Calculations on Ti4C3O in Pm-3m with PBEsol+DMFT yield a largest lasting moment of a d shell in the paramagnet of 0.065 μB, a largest instantaneous moment of a d shell of 1.463 μB and a mass enhancement of the quasiparticles of 1.113.
Calculations on a (010) slab of Cd3SeTe2 in Cc (film thickness 20.2 Å) with HSE06 hybrid DFT yield a calculated smallest direct gap of 1.736 eV.
With MACE-MPA-0 (machine-learned potential), we obtain for a (100) slab of InLa4Te3 in I4/mmm (film thickness 12.8 Å) a surface energy of 0.46 J/m².
Calculations on PtZr2Ge2 in C2/m with SevenNet-0 (machine-learned potential) yield a shear modulus (Hill average) of 29.98 GPa, a Young's modulus (Hill average) of 83.79 GPa, a Poisson's ratio (Hill average) of 0.397, a longitudinal speed of sound in a polycrystal of 4.329 km/s, a transverse speed of sound in a polycrystal of 1.787 km/s and an elastic Debye temperature of 227.7 K.